| Formula | Symmetry | System | experiment | Theory | Remark | Result |
|---|---|---|---|---|---|---|
| trigonal WGaAlO6 | #163 | - | - | HSE06 hybrid DFT | - | theoretical minimum direct band gap 4.074 eV; harmonic mean of the directional hole effective masses 0.984 m_e |
| TiVAs | P-62m | - | - | r2SCAN meta-GGA | - | E_form -0.8 eV atom⁻¹ |
| trigonal Mn2SrO8 | #164 | - | - | HSE06+D3(BJ) | - | theoretical minimum direct band gap 2.954 eV; harmonic mean of the directional hole effective masses 2.653 m_e |
| monoclinic C2H6N4Se2 | #14 | pressurized to 4.5 GPa | - | r2SCAN+D3(BJ) | - | theoretical bandgap energy 1.2 eV |
| rhombohedral Al9NiMoTa | #146 | pressurized to 10 GPa | - | PET-OMat-S (machine-learned potential) | - | V/N 14 Å³/atom |
| tetragonal Zn5Hg2Se7 | #119 | - | - | MACE-MPA-0+D3(BJ) (machine-learned potential) | - | E_form -0.5 eV atom⁻¹ |
| monoclinic BiSn4In4Sb3 | #8 | - | - | HSE06 hybrid DFT | doubtful: it includes the strain energy of another functional's geometry | ΔE relative to the P3m1 configuration -0.029 meV/atom |
| trigonal PtFeF6 | #163 | - | - | DFT (PBEsol) | - | lowest zone-center optical phonon frequency (negative if imaginary) -191.0 cm^-1 |
| rhombohedral Sn2SrSb2 | #166 | - | - | MACE-MPA-0 (machine-learned potential) | - | shear modulus (VRH average) 17.50 GPa; Young's modulus E in the Hill approximation 45.36 GPa; C11 60.17 GPa; C12 21.07 GPa; C13 29.29 GPa; C33 53.39 GPa |
| Ge3Si3C2 | Pmm2 | -2.4% uniaxial strain along [001] | - | WC | - | density of states N(E) averaged over approximately E_F ± 0.2 eV 0.035 states/eV per atom |
| trigonal Mo2VO8 | #164 | - | - | DFT (PBEsol) | - | total magnetic moment per atom 0.1 μB per atom |
| tetragonal ZnNiMn2C | #123 | - | - | DFT (PBEsol) | - | V/N 11 Å³/atom |
| Fe2NiB | I-4 | -0.5% uniaxial strain along [001] | - | r2SCAN meta-GGA | - | average transverse strain 0.128 % |
| orthorhombic silver antimony sulfide | #62 | pressurized to 3 GPa | AgSbS2 (miargyrite, C2/c) at ambient pressure: density 5.25 g/cm³ (specific gravity of mineral) | HSE06 hybrid DFT | - | lattice parameter a 6.062 Å; unit-cell parameter b 3.806 Å; cell parameter along the c axis 15.42 Å; density 5.484 g/cc; average distance from each atom to its closest neighbor 2.457 Å; avg. NN distance at the Ag site (4 neighbors) 2.545 Å |
| La2Mn17 | R-3m | - | - | DFT (PBEsol) | doubtful | theoretical bandgap energy 0.0 eV |
| hexagonal HfPo | #194 | - | - | TM | - | theoretical bandgap energy 0.0 eV |
| monoclinic Ga2Cu2S3Te | #5 | - | - | HSE06 hybrid DFT | - | theoretical bandgap energy 1.8 eV |
| Ga5NPAs3 | Cm | at 2 GPa | - | HSE06 hybrid DFT | - | V/N 19 Å³/atom |
| Pb4H6Cl10Si4 | P-1 | - | - | r2SCAN+D3(BJ) | - | V/N 26 Å³/atom |
| rhombohedral carbonyl sulfide | #160 | -1% isotropic strain within the (10-10) plane | - | r2SCAN+rVV10 | - | V/N 20 Å³/atom |
| NiAs-type zirconium monotelluride | #194 | - | - | rMS-RPBEl | - | E_form -0.9 eV atom⁻¹ |
| trigonal ReMoNb2Se8 | #156 | -1% isotropic strain within the (0001) plane | - | MN12-SX | - | density of states N(E) averaged over approximately E_F ± 0.4 eV 0.374 states/eV per atom |
| trigonal Mo3Ta4Nb2 | #164 | - | - | MS-B86bl | - | density of states N(E) averaged over approximately E_F ± 0.2 eV 0.889 states/eV per atom |
| orthorhombic Pt4HfScSi2 | #38 | - | - | r2SCAN meta-GGA | - | bulk modulus B_0 206 GPa |
| tetragonal Ni8W | #139 | +1.2% [100] uniaxial strain | - | HSE06 hybrid DFT | - | density of states N(E) averaged over approximately E_F ± 0.2 eV 0.579 states/eV per atom; strain energy per atom 1.281 meV/atom; uniaxial tensile stress (negative in compression) 2.782 GPa |
| MgAl2SnO6 | P-3m1 | at 6 GPa | - | DFT-LDA | - | theoretical minimum direct band gap 0.223 eV |
| tetragonal antimony oxychloride | #129 | lattice parameters set to SbOBr values | - | DFT-LDA | - | theoretical bandgap energy 1.8 eV |
| tetragonal Cu2Sc2Sr3O5Se2 | #139 | - | - | r2SCAN meta-GGA | - | V/N 16 Å³/atom |
| orthorhombic In2B2NAs3 | #38 | - | - | BLYP | - | density of states N(E) averaged over approximately E_F ± 0.2 eV 0.430 states/eV per atom |
| hexagonal AlTi2O | #194 | - | - | MACE-MPA-0 (machine-learned potential) | - | E_form -1.5 eV atom⁻¹ |
| orthorhombic silver dicyanamide | #63 | +1% [001] uniaxial strain | - | TPSSh | - | theoretical bandgap energy 3.7 eV |
| tetragonal In2GaFe5 | #123 | pressurized to 10 GPa | - | PBEsol+DMFT | - | largest lasting magnetic moment of any d shell in the paramagnetic regime 2.584 μ_B; largest instantaneous d-shell magnetic moment 2.781 μ_B |